{"formula": "NiNb", "sg": "P4/mmm, No. 123", "case": "(110) slab, d_slab = 5.7 Å", "xc": "HSE06", "electron work function [eV]": 4.0}
{"formula": "Sn2AuSb", "sg": "R-3m, No. 166", "case": "(11-20) slab, d_slab = 6.3 Å", "xc": "HSE06", "electron work function [eV]": 4.3}